{"compound": "gas-phase dissociative ionization e⁻ + SiHMe(OEt) → SiMe(OEt)⁺ + H + 2 e⁻", "method": "CCSD(T)//ωB97X-D3(BJ)", "remark": "not checked against measurements", "thermochemical threshold energy at 0 K [eV]": 10.13}
{"compound": "Ir(111)-(2×2)-O (θ = 1/4, fcc sites)", "system": "S atom (in F2S; bonded to 2 F, and to O and Ir of the surface) of reacted SF4 (split into F2OS (with O from the slab, on Ir) and 2 × F (on Ir)), coverage 0.98 × 10¹⁴ cm⁻²", "method": "RPBE ΔSCF on r2SCAN+rVV10 geometries", "remark": "not checked against measurements; other products may be lower", "core-level S 2p3/2 binding-energy shift (relative to S bonded to 4 F in gaseous SF4, after adding the adsorbate-free surface's work function) [eV]": -4.23}
{"compound": "gaseous Ru(O)H2", "system": "name: dihydridooxoruthenium", "method": "r2SCAN-D4//ωB97X-D3(BJ)", "remark": "not checked against measurements", "vertical ionization energy [eV]": 9.34, "adiabatic ionization energy (the cation is rearranged) [eV]": 8.30, "vertical electron affinity [eV]": 1.11, "adiabatic electron affinity [eV]": 1.51, "anion vertical detachment energy [eV]": 1.91}
{"compound": "Mo self-diffusion along the Σ3 (110) twist grain boundary in bcc Mo", "method": "DFT (PBEsol)", "remark": "the same calculation in r2SCAN missed its lab check", "formation energy of the Mo vacancy [eV]": 2.68, "formation energy of the Mo self-interstitial [eV]": 6.62}